DFT results

Compound, Symmetry, System, Functional, Remark, Result
cubic yttrium oxide, -, "Pd_i, most stable configuration on the diffusion path", DFT-r2SCAN, a rival form or path lies close; not checked against measurements, lowest principal value of the elastic dipole (positive if it expands the crystal) (charge 0) 11.1 eV; middle principal value of the elastic dipole (positive if it expands the crystal) (charge 0) 14.5 eV; highest principal value of the elastic dipole (positive if it expands the crystal) (charge 0) 21.2 eV
gaseous MnCp(CO)2(PF3), -, name: dicarbonyl(cyclopentadienyl)(trifluorophosphine)manganese, r²SCAN-D4//ωB97X-D3(BJ), not checked against measurements; the double hybrid and the other functionals disagree, vertical ionization energy 8.13 eV; adiabatic ionization energy 7.81 eV; adiabatic electron affinity 0.53 eV; anion vertical detachment energy 0.98 eV
hydroxylated m-HfO2(-111) with 2.3 terminal and 2.3 bridging OH groups per nm², -, "reaction O-H* + O-AlMe(OiPr)* → (O)2Al(OiPr)* + CH4 (later ligand exchange; following O-H* + AlMe2(OiPr) → O-AlMe(OiPr)* + CH4; the grafted Al is bonded to one O and one OH of the surface), slab model with a 1.31 nm² lateral cell", rev-vdW-DF2//r²SCAN+rVV10, not checked against measurements, "reaction energy (to the separated products) 0.83 eV; reaction energy (to the adsorbed products, before desorption) 0.67 eV; desorption energy of the gaseous product 0.16 eV"
reaction Ni(acac)2* → Ni(acac)* + acac* on Ni/Si-terminated NiSi(111) precovered with 2.6 N(CH3)2 per nm², -, "1.54 nm² cell, acac: acetylacetonate", rev-vdW-DF2, "this method missed its lab check on clean surfaces' barriers; the layer rearranges into a higher form than its reference, and a lower one may exist; a lower path may have been missed; any barrier to entering the layer is left out; DFT didn't follow the whole path", energy of the transition state relative to the gas-phase reactant -0.88 eV
Si vacancy near the interface of a ZrO2/SiO2 stack on Si(001), -, "Si region, 7.2 Å from its upper (001) boundary with SiO2 (interface no. 1), 4 Si in the site's first coordination shell", TASK, one site in one model; a nearby site is lower; a lower state of another sort isn't counted; the same calculation in HSE06 missed its lab check, transition level above valence band of Si (+1/0) 0.02 eV
"Sr/Mo co-substituted Pca2₁ HfO2 (Sr on 6.25% of cation sites, Mo on 6.25% of cation sites)", -, "at zero stress, single quasirandom Hf28Sr2Mo2O64 supercell without domain walls, tensor axes: 1 long axis, 3 along P (P = 0 in fluorite)", r²SCAN+rVV10, not checked against measurements, piezoelectric constant e33 -1.82 C/m²; piezoelectric constant e31 -2.51 C/m²; piezoelectric constant e32 -1.80 C/m²; piezoelectric constant e15 -0.30 C/m²; piezoelectric constant e24 0.72 C/m²
"silanol-terminated SiO2 (α-cristobalite, (101) face) with 4.9 single ≡Si–OH sites per nm²", -, "C atom (in a molecule with no bond to the surface; bonded to 3 H and Si) of intact adsorbed SiMe(OMe)3, at a coverage of 0.61/nm²", HSE06 ΔSCF on r²SCAN+rVV10 geometries, not checked against measurements, core-level C 1s binding-energy shift (relative to C bonded to 3 H and Si in gaseous SiMe(OMe)3) 0.83 eV
"threefold-coordinated Ge atom with one dangling bond and three Ge neighbours, near the interface between GeO2 and Ge(001)", -, "1.5 Å into the Ge from interface 2, total charge 0, reaction: Ge-H + HF → Ge-F + H2", RPBE, one path at one site in one model; the reactants have a lower arrangement; not checked against measurements, forward barrier 1.49 eV; reaction energy (final less initial state) -0.03 eV
gas-phase reaction RuF5 + CH3OH → Ru(CH3O)F4 + HF, -, -, transition-state theory with Eckart tunneling on PW6B95-D3(BJ)//ωB97X-D3(BJ), "the same calculation in ωB97M-V missed its lab check on rates; in ωB97M-V at 300 °C it's limited by collisions, so only an upper bound; overstated, as the saddle lies below the reactants", "log10 of the rate constant in cm³ molecule⁻¹ s⁻¹ (100 °C, high-pressure limit) -9.4; log10 of the rate constant in cm³ molecule⁻¹ s⁻¹ (200 °C, high-pressure limit) -9.3; log10 of the rate constant in cm³ molecule⁻¹ s⁻¹ (300 °C, high-pressure limit) -9.3; log10 of the rate constant in cm³ molecule⁻¹ s⁻¹ (400 °C, high-pressure limit) -9.3"
C2 adsorbed on Al/Co-terminated CoAl(110) precovered with 6.6 AlCl per nm², -, 0.91 nm² cell, optB88-vdW//rev-vdW-DF2, the same calculation in rev-vdW-DF2 missed its lab check on clean surfaces; the program warned about an electronic state, change in adsorption energy from the clean surface (positive if weaker) 0.20 eV
As2Se3 in non-crystalline form, -, "reaction As-Se + NH3 → As-NH2 + H-Se of one molecule with one As-Se bond, for one 2.46 Å As–Se bond chosen for its low-energy transition state, attacked As coordinated by 3 Se, leaving Se by 2 As, As–Se–As angle 91°", r²SCAN on r²SCAN+rVV10 geometries, not checked against measurements; a learned potential made the glass, energy of the molecule beside the bond before it reacts (relative to the free gas and the empty glass) -0.05 eV
β-gallium oxide, C2/m, "Mo_Ga, charge +1, spin 1, on the Ga site with 6 O at a mean 2.00 Å, about C1 symmetry, nucleus: Ga with 6 O at 1.92 to 2.13 Å, 3.16 Å from the atom with the most spin", DD-PBE0 on HSE06 geometries, -, quadrupole coupling eQVzz/h of ⁶⁹Ga 12.2 MHz; net spin on the atom (in its Voronoi cell) 0.006 electrons